{"compound": "HCl", "space_group": "I4mm, no. 107", "system": "at 4 GPa", "measured": "HCl (cubic, Fm-3m) at ambient pressure: density = 1.469 g/cm³ (107 K)", "method": "r2SCAN+D3(BJ)", "lattice parameter c [Å]": 4.814, "volumetric mass density [g/cc]": 2.054, "mean nearest-neighbor separation [Å]": 1.283, "shortest Cl–X distance (X in the first shell) [Å]": 1.283, "longest Cl bond length in the first coordination shell [Å]": 1.283}